Simulation summary

Task: estimate the HSE06 hybrid DFT result for a (110)-oriented YbHg surface (Pm-3m) (15.6 Å thick film).
Answer: theoretical band gap 0.00 eV

Q: What does MACE-MPA-0 (machine-learned potential) give for the Ge<sub>As</sub> defect in Ag<sub>3</sub>AsSe<sub>4</sub> (P-43m) (substituted fraction x = 1/4)?
A: The energy of substitution is -0.77 eV.

Q: What does r2SCAN meta-GGA give for the Ag<sub>Ti</sub> defect (site 2 of 3) in HfTi<sub>6</sub>SiC<sub>4</sub> (P-6m2) (substituted fraction x = 1/24)?
A: The D(E) averaged from about 0.4 eV below to about 0.4 eV above E<sub>F</sub> is 0.429 states/eV per atom.

Q: What does HSE06 hybrid DFT give for the Y<sub>Pt</sub> defect in L12 TiPt<sub>3</sub> (Pm-3m) (substituted fraction x = 1/24)?
A: The energy of substitution is 1.59 eV.

Task: estimate the r2SCAN meta-GGA result for the Ti<sub>Nb</sub> defect (next to 2 Nb, 4 Ni and 6 Rh) in NbRhNi (Amm2) (12.5% Ti-doped).
Answer: D(E) averaged from about 0.4 eV below to about 0.4 eV above E<sub>F</sub> 0.658 states/eV per atom

Task: estimate the PET-OMat-S (machine-learned potential) result for AuCu<sub>5</sub> (Cmmm).
Answer: mean atomic volume 12.9 Å³ per atom

Task: estimate the GGA-PBEsol result for a (010)-oriented VWMo<sub>2</sub>Si<sub>8</sub> surface (Cmm2) (11.7 Å thick film).
Answer: surface energy σ 2.64 J/m²

Q: What does SCAN+rVV10 give for the neutral Va<sub>Sb</sub> defect (site 2 of 4) in InAl<sub>4</sub>AsSb<sub>4</sub> (R3m) (periodic cell with 70 atoms) (remark: doubtful: the moment doesn't fit the electron count, so bands are partly filled on this k-mesh)?
A: The net spin magnetisation per cell is 0.500 μB and the maximum site-projected spin moment is 0.080 μB.